Simulation summary

We ran LAK on r2SCAN geometries on an O atom (bonded to 3 Ga; 2.83 Å from the defect) at interstitial H (charge +1; as a hydroxyl; nearest metals Ga at 2.4 Å, In at 2.7 Å, Ga at 2.8 Å, Zn at 2.9 Å and In at 3.5 Å) in a-InGaZnO4 (low density, 5.53 g/cc) (remark: such values missed their lab check; a learned potential made the glass) and found that its nuclear quadrupole coupling constant C_Q of ¹⁷O is -3.95 MHz.